First-principles data

Formula & Space group & Theory & Volume [Å³ per atom] \\
\hline
FeNi₇ & #187 & HSE06 & 11.1 \\